Simulation summary

rev-vdW-DF2 predicts that TlSbO3 [R-3] has a formation energy from the elements of -1.32 eV atom⁻¹. DFT (PBE) predicts that LuSrNaCl6 [R3] has a formation energy from the elements of -2.26 eV atom⁻¹. r2SCAN+U gives Cr3NaO8 [C2/m] a formation energy from the elements of -1.92 eV atom⁻¹. r2SCAN+rVV10 gives lithium hydroxide chloride [Pmma] a formation energy from the elements of -1.84 eV atom⁻¹. HSEsol gives Mo3KS3 [P6_3/m] a formation energy from the elements of -0.93 eV atom⁻¹. DFT (PBE) predicts that CoFeMn [Pnma] has a formation energy from the elements of 0.07 eV atom⁻¹. r2SCAN+U gives FeClF2 [P4/mmm] a formation energy from the elements of -2.04 eV atom⁻¹. r2SCAN+U gives CdVF6 [R-3] a formation energy from the elements of -2.83 eV atom⁻¹.